{"compound": "Cu2 Mg1 S4 Si1", "space_group": "I-42m, No. 121", "method": "AK13", "harmonic mean of the directional hole effective masses [m_e]": 1.089}